Calculated properties

DFT-PBEsol gives GaIn₃As₂SbP in C2, #5 a volume of 27.5 Å³ per atom.
DFT-PBEsol gives a neutral Sc vacancy in CrSc₂SbO₈ in Cmmm, #65 (supercell size: 24 atoms, reference: pure elements) (remark: doubtful) a formation energy of 12.19 eV.
DFT (r2SCAN) predicts that Nb substituting for Sc in ScAg3Al2 in P63/mmc (1 in 6) has a lattice constant a of 4.496 Å, a lattice constant c of 11.94 Å, a mean distance from the doped site to its 14 nearest neighbours of 3.001 Å and a change in volume per atom of -0.783 %.
hybrid DFT (HSE06) gives an I atom occupying a S lattice site (site 3 of 3) in copper zinc tin sulphide (Cu₂ZnSnS₄) in Pmn2₁, #31 (substituted fraction x = 1/16) (remark: doubtful: the cell isn't fully relaxed) a substitution energy of 1.50 eV.
DFT (r2SCAN) gives a neutral P vacancy (next to 3 Ca and 4 Mg) in Mg₅CaP₄ in P3̄m1, #164 (40-site supercell) (remark: doubtful) a net spin moment of the cell of 0.923 μB.
hybrid DFT (HSE06) gives the (010) surface of Ga₂Zn₆Mg in Immm, #71 (7.4-Å-thick slab) a computed band gap of 0.00 eV.
DFT (r2SCAN) predicts that Pt₃NbTi₂ in Imma, #74 has a formation energy of -0.89 eV per atom.
DFT (r2SCAN) predicts that a neutral In vacancy (site 1 of 2) in In₃AuPd₁₂ in P4/mmm, #123 (32-site supercell) has a density of states within about 0.4 eV of the Fermi level of 0.855 states/eV per atom.
evGW0@PBEsol predicts that a Cs atom occupying a K lattice site in potassium metaniobate (KNbO₃) in Fd3̄m, #227 (substituted fraction x = 1/8) has a computed widest gap near the Fermi level of 4.041 eV and a computed gap between filled and empty levels of 4.041 eV.
DFT-PBEsol gives Pd₈PtAs₂ in P1̄, #2 a density of states within about 0.4 eV of the Fermi level of 0.694 states/eV per atom.
HISS predicts that Al₄Au₃MgCa₂ in C222, #21 has a density of states within about 0.4 eV of the Fermi level of 0.409 states/eV per atom.
DFT-PBEsol gives a Si atom occupying an Al lattice site in Al₂SrP₂ in P6₃/mmc, #194 (substituted fraction x = 1/12) (remark: doubtful) a net spin moment of the cell of 0.250 μB and a largest spin moment on one atom of 0.018 μB.